Computed values

## La2YScO6 in R3, No. 146, Ba_La (site 2 of 2), 1 in 6
optPBE-vdW results
cell spin magnetic moment: 0.992 μ_B
maximum atom-resolved spin moment: 0.150 μ_B

## Ta2Al3 (100) surface in Fdd2, No. 43, 4.6 Å film
r²SCAN results
average DOS within approximately ±0.2 eV of the Fermi level: 0.565 states/eV per atom